Computed values

Nb6Cu7 (R-3m, no. 166) by r2SCAN → largest atomic magnetic moment 0.67 μ_B, μ0M 0.14 T, absolute DOS spin polarization at EF 3 %, ferromagnetic stabilization energy relative to the lowest competing magnetic order 33 meV per magnetic atom